When La₂Rh₂Bi (space group P4/mbm) is calculated with HLE17 (remark: doubtful), the density of states within about 0.2 eV of the Fermi level is 0.746 states/eV per atom.